Compound & System & Method & Backward pull on the W atom 16.19 fs into the trajectory [eV/Å] & Backward pull on the W atom 31.59 fs into the trajectory [eV/Å] & Backward pull on the W atom 48.81 fs into the trajectory [eV/Å] & Backward pull on the W atom 70.35 fs into the trajectory [eV/Å] & Backward pull on the W atom 94.55 fs into the trajectory [eV/Å] & Backward pull on the W atom 125.14 fs into the trajectory [eV/Å] \\
\hline
H/W(110) at a coverage of 10.6 atoms/nm² & recoil ejection of W from the surface, kick along the outward normal to the W atom, which has 10 W-W and 3 W-H bonds to the surface and lies 1.06 Å below the highest atom, 0.85 nm² cell at 0 K, one trajectory after a recoil of 11.64 eV & r2SCAN molecular dynamics & 3.79 & 3.54 & 3.56 & 3.83 & 2.51 & 1.86 \\